Crystal  Symmetry  Case  Theory  Remark  Vacuum work function [eV]
Sb2SeTe2  -  neutral Sb vacancy (next to 2 Se and 4 Te) in a sheet, 20-atom cell  hybrid DFT (HSE06)  doubtful  5.14
Ti2CoGa(1 1 0) surface  P4/mmm  3.9 Å film  DFT (LDA)  -  4.18
Co5NiCu(11-20) surface  R3m  6.1 Å film  r2SCAN+rVV10  -  4.55
USbTe  P4/nmm  (100) surface, 10.6 Å film  DFT-PBEsol  -  3.92
VCoNi2Si5(0 1 0) surface  Imm2  7.6 Å film  DFT-PBEsol  -  4.83
Y3Rh2Au3  -  (10-10) film, about 12 Å thick (on the ordered crystal's own axes), with Pd for the outermost Rh  DFT-PBEsol  -  3.50
HfTi2C2(11-20) surface  R-3m  4.7 Å film  r2SCAN+SOC  -  3.32
NbNi2Zn3(1 1 0) surface  P4/mmm  8.1 Å film  DFT (LDA)  -  4.47
TiPSe(0 0 1) surface  Immm  12.0 Å film  r2SCAN+SOC  -  5.28
Y2RuCo  Fm-3m  (110) surface, 9.4 Å film  hybrid DFT (HSE06)  doubtful  3.22
Sc6PtCu5(0 1 0) surface  Cmmm  20.5 Å film  r2SCAN+SOC  -  3.56
ScPtSn(1 1 0) surface  F-43m  11.2 Å film  DFT (r2SCAN)  -  3.98
Hf3C2(11-20) surface  R-3m  6.5 Å film  DFT (r2SCAN)  -  3.24
SrRuSi2  -  (010) film, about 8 Å thick (on the ordered crystal's own axes)  hybrid DFT (HSE06)  -  3.55
MgLaYAl  -  (110) film, about 8 Å thick  mBEEF  -  3.63
Hf4MoPd(1 1 0) surface  P4/mmm  4.7 Å film  DFT (r2SCAN)  -  4.11